DFT results

Sc$_{2}$Ga$_{3}$AlN$_{6}$(100) surface (space group C2/m, #12), 13.6 Å slab
functional: mBEEF
electron affinity: 3.0 eV

CsFeGaF$_{6}$(11-20) surface (space group P312, #149), 10.8 Å slab
functional: r²SCAN+rVV10
electron affinity: 3.1 eV

PdN$_{2}$O$_{6}$, freestanding sheet
functional: PBEsol+SOC
electron affinity: 5.5 eV

AgSbS$_{2}$(100) surface (space group Pnma, #62), 12.4 Å slab
functional: GGA-PBEsol
electron affinity: 4.9 eV

ZrSn$_{2}$Se$_{6}$ (space group R-3, #148), freestanding sheet, 3L
functional: HSE06+D3
electron affinity: 5.6 eV

SrMnTeO6 (space group P312), (11-20) surface, 5.1 Å film
functional: BEEF-vdW
electron affinity: 5.4 eV

Pt$_{4}$S$_{3}$Se$_{5}$, freestanding sheet
functional: r²SCAN
remark: doubtful
electron affinity: 4.2 eV

CsO$_{3}$(001) surface (space group P2$_{1}$/c, #14), 3.9 Å slab
functional: TASK
remark: doubtful: the cells may differ in a second way, such as a distortion that only some of them made, so their differences needn't come from the stated change
electron affinity: 3.4 eV

Pb$_{2}$CdSnTe$_{4}$(11-20) surface (space group R3m, #160), 8.9 Å slab
functional: r²SCAN
electron affinity: 3.9 eV

WMoS$_{2}$Te$_{2}$ (space group Pm, #6), freestanding sheet, 1-layer slab
functional: HSE06+D3(BJ)
remark: doubtful
electron affinity: 4.6 eV

UO3 (space group P212121), (100) surface, 13.0 Å film
functional: r²SCAN+SOC
electron affinity: 5.3 eV

BiNbO4 (space group C2/c), (010) surface, 16.8 Å film
functional: HISS+SOC
electron affinity: 4.8 eV

CoSb2O3Br2, sheet
functional: r²SCAN+rVV10
electron affinity: 3.9 eV

MgCdTe$_{2}$(11-20) surface (space group R3m, #160), 11.4 Å slab
functional: HSE
electron affinity: 3.4 eV

TlHF2 (space group I4/mcm), (100) surface, 14.6 Å film
functional: r²SCAN
electron affinity: 3.0 eV

MgCu$_{2}$GeSe$_{4}$(100) surface (space group I-42m, #121), 11.4 Å slab
functional: HISS
electron affinity: 5.1 eV